When NaMgPd3Tl (space group P-6m2) is calculated with r2SCAN meta-GGA, the density is 7.75 g/cm³, the energy above competing phases is 110 meV/atom and the states at Fermi level is 0.35 per eV per atom.
When rhombohedral Ta4C2PCl (space group R-3m) is calculated with r²SCAN+rVV10, the density is 11.85 g/cm³, the energy above competing phases is 76 meV/atom, the cohesive energy is 7.59 eV/atom and the states at Fermi level is 0.32 per eV per atom.